Calculated properties

Task: estimate the DFT-r2SCAN result for tetragonal Sc4TiN4 (I4/m).
Answer: density of states within about 0.2 eV of the Fermi energy 0.415 states/eV per atom

Task: estimate the rVV10 result for a nanosheet of rhombohedral Bi3Te4 (R-3m) (1 ML).
Answer: density of states within about 0.2 eV of the Fermi energy 0.476 states/eV per atom

Task: estimate the HISS result for a (010)-oriented film of Co5Pt6Cu (film thickness ca. 11 Å, Miller indices {110} in the underlying tetragonal lattice, Fe substitution at the outermost Co positions) (remark: doubtful: the run may have ended in a false, metastable or unconverged electronic or spin state).
Answer: density of states within about 0.2 eV of the Fermi energy 0.235 states/eV per atom and spin polarization around the Fermi energy -9.58 %

Q: What does DFT-HSE06 give for a monoclinic Ru2Ir3Co2(100) slab (C2/m) (d_slab = 4.3 Å) (remark: doubtful: the run may have ended in a false, metastable or unconverged electronic or spin state)?
A: The density of states within about 0.2 eV of the Fermi energy is 0.463 states/eV per atom, the spin polarization around the Fermi energy is -6.05 % and the maximum local spin moment is 2.501 μ_B.

Task: estimate the MS-B86bl result for the (10-11) surface of Au3SnBi3 (R-3) (13.6 Å film).
Answer: density of states within about 0.2 eV of the Fermi energy 0.406 states/eV per atom

Task: estimate the rVV10 result for a nanosheet of monoclinic ordered WSe0.5Te1.5 (Pm) (1 ML).
Answer: density of states within about 0.2 eV of the Fermi energy 0.209 states/eV per atom

Task: estimate the DFT-HSE06 result for an orthorhombic Pd5Te(010) slab (Cmmm) (d_slab = 11.5 Å).
Answer: density of states within about 0.2 eV of the Fermi energy 0.388 states/eV per atom

Q: What does HSEsol give for a tetragonal Ti3Cu2(101) slab (I4/mmm) (d_slab = 12.0 Å)?
A: The density of states within about 0.2 eV of the Fermi energy is 0.649 states/eV per atom.

Q: What does TM give for CaAg2Ge2 (I4/mmm)?
A: The density of states within about 0.2 eV of the Fermi energy is 0.298 states/eV per atom.

Task: estimate the WC result for the (110) surface of La3Ag2Zn (P4/mmm) (10.6 Å film).
Answer: density of states within about 0.2 eV of the Fermi energy 1.149 states/eV per atom

Task: estimate the DFT-r2SCAN result for a tetragonal Nb5S4(101) slab (I4/m) (d_slab = 6.2 Å).
Answer: density of states within about 0.2 eV of the Fermi energy 0.507 states/eV per atom

Q: What does DFT (LDA) give for a nanosheet of monoclinic ZrSeTe (C2/m) (1 ML)?
A: The density of states within about 0.2 eV of the Fermi energy is 0.165 states/eV per atom.